O vacancy near the SiO$_2$/GaN interface, polar faces of GaN, 1.2 Å into the amorphous SiO2 from interface 1, the Ga face, (0001), of GaN against SiO2
functional: HISS
remark: one site in one model; the same calculation in HSE06 missed its lab check
ε(+2/0) − E$_{VBM}$, GaN: 2.90 eV

C on Ga's site near the interface of Al2O3 on GaN(0001), 1.3 Å into the GaN from interface 1, the Ga face, (0001), of GaN against Al2O3
functional: TASK
remark: one site in one model; one charge is only metastable; the same calculation in HSE06 missed its lab check
ε(0/-1) − E$_{VBM}$, GaN: 3.28 eV

oxygen vacancy (V_O) in the vicinity of the HfO$_2$/GaN(0001) interface, 3.9 Å into the amorphous HfO2 from interface 2, the N face, (000-1), of GaN against HfO2, at a site bonded to 4 Hf
functional: HISS
remark: one site in one model; the defect moves or rebonds away from this site; a lower structure may be missing; the same calculation in HSE06 missed its lab check
ε(+2/0) − E$_{VBM}$, GaN: 3.93 eV

Si_Ga substitutional defect near the Si$_3$N$_4$/GaN interface, polar-face model, 3.3 Å into the GaN from interface 1, the Ga face, (0001), of GaN against Si3N4
functional: HSE
remark: one site in one model; one charge is only metastable; this method missed its lab check
ε(+1/0) − E$_{VBM}$, GaN: 3.39 eV
ε(0/-1) − E$_{VBM}$, GaN: 3.49 eV

Al vacancy near the pseudomorphic Al$_{0.5}$Ga$_{0.5}$N/GaN(0001) interface, 1.0 Å into the Al0.5Ga0.5N from interface 2, the N face, (000-1), of GaN against Al0.5Ga0.5N, at a site bonded to 4 N
functional: HSE
remark: one site in one model; a metastable level; the defect moves or rebonds away from this site; not converged with the cell's size; this method missed its lab check
ε(+3/+2) − E$_{VBM}$, GaN: 0.98 eV
energy from the +3/+2 defect transition level up to the GaN CBM: 2.23 eV
ε(+3/+2) − E$_{VBM}$, Al$_{0.5}$Ga$_{0.5}$N: 1.35 eV
energy from the +3/+2 defect transition level up to the Al$_{0.5}$Ga$_{0.5}$N CBM: 2.80 eV

N vacancy near the pseudomorphic Al$_{0.25}$Ga$_{0.75}$N/GaN(0001) interface, 1.0 Å into the Al0.25Ga0.75N from interface 1, the Ga face, (0001), of GaN against Al0.25Ga0.75N
functional: r²SCAN
remark: one site in one model; one charge is only metastable; the same calculation in HSE06 missed its lab check
ε(+3/+2) − E$_{VBM}$, GaN: -0.06 eV
ε(+3/+1) − E$_{VBM}$, GaN: -0.08 eV
ε(+2/+1) − E$_{VBM}$, GaN: -0.09 eV
ε(+1/0) − E$_{VBM}$, GaN: 2.47 eV
ε(0/-1) − E$_{VBM}$, GaN: 2.63 eV

Ga dangling bond (backed by three N) with added SH near the interface of Al2SiO5 on GaN(0001), 0.8 Å into the GaN from interface 1, the Ga face, (0001), of GaN against Al2SiO5
functional: TASK
remark: one site in one model; a metastable level in HSE06; a lower structure may be missing; the passivant also bonds to other atoms; a nearby site is lower; a lower state of another sort isn't counted; includes a wider rearrangement of the stack; its depth differs with its charge; the same calculation in HSE06 missed its lab check
ε(+2/+1) − E$_{VBM}$, GaN: 2.37 eV